| compound | system | method | remark | result |
|---|---|---|---|---|
| N_O in amorphous In-Ga-Zn-O (In:Ga:Zn = 1:1:2) | mean over 3 sites with 1 In + 1 Ga + 2 Zn around the replaced O | HSE | a learned potential made the glass; not checked against measurements, and a related check on crystals missed; a single hole may be bound too weakly | effective U parameter (correlation energy) -0.08 eV |
| N_O in low-density a-InGaZnO4 (5.53 g/cm³) | where the host O had one 1.90 Å bond to Ga and three bonds to In of 2.25, 2.25 and 2.32 Å | HISS | a learned potential made the glass; not checked against measurements, and a related check on crystals missed; a single hole may be bound too weakly; one site in one model | effective U parameter (correlation energy) -0.23 eV |
| self-trapped holes (a peroxide at charge +2) in amorphous In-Ga oxide (In:Ga = 1:1) | on atoms within a few Å of an O site at the top of the valence band, originally bonded to Ga at 1.85 Å, In at 2.06 Å, In at 2.16 Å | DD-PBE0 | a learned potential made the glass; not checked against measurements, and a related check on crystals missed; a single hole may be bound too weakly; one site in one model | effective U parameter (correlation energy) -0.69 eV |
| interstitial oxygen in amorphous indium gallium zinc oxide (In:Ga:Zn = 5:1:6) | at a site where it rests at charge 0 as a peroxide ion, with O bonded to In at 2.24 Å, In at 2.31 Å, Zn at 2.42 Å, and O bonded to In at 2.20 Å, In at 2.31 Å, In at 2.35 Å | HISS | a learned potential made the glass; not checked against measurements, and a related check on crystals missed; a single hole may be bound too weakly; one site in one model | effective U parameter (correlation energy) -1.35 eV |
| N_O in amorphous In-Ga-Zn-O (In:Ga:Zn = 2:1:3) | site: O, original bond lengths: O–Zn 1.94 and 1.97 Å, O–In 2.12 and 2.27 Å | HISS | a learned potential made the glass; not checked against measurements, and a related check on crystals missed; a single hole may be bound too weakly; one site in one model | effective U parameter (correlation energy) 0.13 eV |
| H interstitial defect in the vicinity of the orthorhombic Hf0.5Zr0.5O2(100)/a-SiO2 interface | host a-SiO2, depth from interface 2: 2.7 Å, bonded neighbors: 1 O at q = +1, 1 Si and 1 Zr at q = -1 | r²SCAN | one site in one model; its depth differs with its charge; the same calculation in HSE06 missed its lab check | effective U for charge state 0 -4.31 eV |
| interstitial hydrogen near the interface between amorphous ZrO2 and the underlying amorphous Al2O3 | host a-Al2O3, depth from interface 1: 2.2 Å, bonded neighbors: 1 O at q = +1, 1 Al at q = -1 | HISS | one site in one model; the H stays a proton, with its electrons on the stack's own atoms; the same calculation in HSE06 missed its lab check | effective U for charge state 0 -1.66 eV |
| near-interfacial H_i defect in the Al2O3-on-4H-SiC(0001) structure | 2.5 Å into the 4H-SiC from interface 1, the Si face, (0001), of 4H-SiC against Al2O3, bonded to 1 C + 1 Si at charge +1, bonded to 3 Si at charge -1 | HISS | one site in one model; its depth differs with its charge; the same calculation in HSE06 missed its lab check | effective U for charge state 0 -1.64 eV |
| V_O near the a-Al2O3/a-InGaZn4O7 interface | 4-coordinated site (all Al) in amorphous Al2O3, 3.9 Å away from interface 2 | TASK | one site in one model; a nearby site is lower; a lower state of another sort isn't counted; a lower structure may be missing; the same calculation in HSE06 missed its lab check | effective U for charge state +1 -0.43 eV |
| substitutional N on the O site in amorphous Ga-Zn-O (Ga:Zn = 1:1) | O site, d(Ga–O) = 1.83, 1.84 Å and d(Zn–O) = 1.98 Å in the defect-free cell | HSE | a learned potential made the glass; not checked against measurements, and a related check on crystals missed; a single hole may be bound too weakly; one site in one model | effective U parameter (correlation energy) 1.20 eV |
| interstitial O in amorphous In-Zn-O with an In/Zn atomic ratio of 1/3 | per-site values, averaged | HSE06 (relaxed in HSE06) | a learned potential made the glass; not checked against measurements, and a related check on crystals missed | effective U parameter (correlation energy) -0.81 eV |
| interstitial O in amorphous In-Ga-Zn oxide (In:Ga:Zn = 2:1:1) | at a site where it rests at charge 0 as a peroxide ion, with O bonded to In at 2.25 Å, In at 2.38 Å, In at 2.43 Å, and O bonded to In at 2.27 Å, Ga at 2.34 Å, In at 2.47 Å | HSE06 (relaxed in HSE06) | a learned potential made the glass; not checked against measurements, and a related check on crystals missed; one site in one model; includes a lasting rearrangement of the glass | effective U parameter (correlation energy) -0.47 eV |
| N on O's site in amorphous In-Ga-Zn oxide (In:Ga:Zn = 1:3:2) | at an O site originally bonded to Ga at 1.82 Å, Ga at 1.83 Å, Zn at 1.99 Å | DD-PBE0 | a learned potential made the glass; not checked against measurements, and a related check on crystals missed; a single hole may be bound too weakly; one site in one model | effective U parameter (correlation energy) 0.13 eV |
| interstitial O in amorphous Ga-Zn-O with an Ga/Zn atomic ratio of 2/1 | at a site where it rests at charge 0 as a peroxide ion, with O bonded to Ga at 1.89 Å, Zn at 2.10 Å, and O bonded to Ga at 1.95 Å, Zn at 2.16 Å, Zn at 2.22 Å | HISS | a learned potential made the glass; not checked against measurements, and a related check on crystals missed; a single hole may be bound too weakly; one site in one model; includes a lasting rearrangement of the glass | effective U parameter (correlation energy) -0.74 eV |
| Si vacancy near the interface of SiO2 on 4H-SiC(11-20) | site coordinated to 4 C in the 4H-SiC layer, at a distance of 5.3 Å from interface 2 | HISS | one site in one model; the defect moves or rebonds away from this site; the same calculation in HSE06 missed its lab check | effective U for charge state +1 0.87 eV; effective U for charge state 0 -0.37 eV; effective U for charge state -1 0.91 eV |
| Si vacancy near the SiO2/Si(001) interface (model 3) | d = 4.8 Å into Si from interface 2, 4 bonded Si neighbours | HSE | one site in one model; a nearby site is lower; a lower state of another sort isn't counted; the defect moves or rebonds away from this site; not converged with the cell's size; this method missed its lab check | effective U for charge state 0 0.46 eV |